formula; space group; functional; result
orthorhombic CaMgF4; Cmc21; r2SCAN; static permittivity 11.5
rhombohedral K2RhInH6; R3m; HSE06; energy of formation -0.21 eV/atom
Zr4RuAs; I422; r2SCAN+rVV10; calculated band gap 0.00 eV
orthorhombic LaAcNi4P4; Cmmm; r2SCAN; "shear modulus 45 GPa; Young's modulus 118 GPa"
Cs4AuBi3; P21; r2SCAN+rVV10; energy of formation -0.50 eV/atom
ZrTc2Sn; Fm-3m; PBEsol; "logarithmic mean energy of the phonons that couple 14.7 meV; London penetration depth without defects 50 nm; coherence length without defects 163 nm; spread of the superconducting gap over the Fermi surface 63 %; product of λ and the phonons' mean square energy 158 meV²"
ZrHS; P-6m2; isotropic Eliashberg theory in PBEsol; superconducting temperature by isotropic Eliashberg theory 32.1 K
tetragonal Li2BaBi2; I4/mmm; PBE; volume 28.6 Å³/atom